Calculated properties

crystal	symmetry	case	method	result
tetragonal KCdCl₂Br	No. 123	-	r2SCAN	effective mass of electrons 0.25 m_0
triclinic CsMgBeBr₅	No. 1	at the lattice parameters of CsMgBeCl₅	WC	calculated direct band gap 4.203 eV